Crystal & Symmetry & Case & Theory & Result \\
\hline
K₃NaCo₂Cl₈ & #164 & - & r2SCAN+U+rVV10 & me* in the ab plane 38 m_e; c-axis electron effective mass 16 m_e \\
ScNi₄Zn₈ & #139 & - & r2SCAN meta-GGA & intraband plasma frequency 5.05 eV; root-mean-square Fermi velocity 5.20 ×10⁵ m/s; product of electrical resistivity ρ and carrier mean free path λ 10.5 ×10⁻¹⁶ Ω m²; lowest plasma frequency ωp 4.05 eV; ħω_p (max) 5.48 eV; best-axis ρλ 9.19 ×10⁻¹⁶ Ω m² \\
LiHg2I & Cmcm & - & r2SCAN+rVV10 & ΔHf -0.6 eV per atom \\
CaCo₆Sb₄ & #187 & - & r2SCAN meta-GGA & magnetic moment per atom 0.6 μB/atom \\
NpNi4Au & F-43m & - & r2SCAN meta-GGA & calculated band gap 0.0 eV \\
Mg₂InNbO₆ & #146 & - & r2SCAN meta-GGA & average Bader volume of Mg 4.7 Å^3; average Bader volume of In 11.8 Å^3; average Bader volume of Nb 9.1 Å^3; average Bader volume of O 13.6 Å^3 \\
La₅Se₅S & #12 & - & r2SCAN+rVV10 & stiffness coefficient c44 16.4 GPa; stiffness coefficient c55 46.7 GPa; stiffness coefficient c66 17.4 GPa; stiffness coefficient c15 -20.2 GPa; stiffness coefficient c25 1.6 GPa; stiffness coefficient c35 20.5 GPa \\
K₂UTe₂Se & #12 & - & r2SCAN+rVV10 & ΔHf -1.4 eV per atom \\
Hf₅Mn₄Co & #123 & - & r2SCAN meta-GGA & cobalt site moment -1.16 μB \\
TiZnSn & Cmmm & - & r2SCAN meta-GGA & average Ti Bader charge 1.09 e; average Zn Bader charge -0.34 e; average Sn Bader charge -0.75 e \\
C₈H₈CuF₆N₄Sb & #2 & Sb-121 Moessbauer spectrometry & r2SCAN+rVV10 & δ(Sb) relative to InSb 9.86 mm/s; Sb quadrupole interaction eQV_zz -0.42 mm/s; principal EFG component Vzz at the Sb site 0.97 ×10²¹ V/m²; ηQ(Sb) 0.39 \\
Ti₄MnCo & #123 & - & r2SCAN meta-GGA & cell volume per atom 15 Å³ per atom \\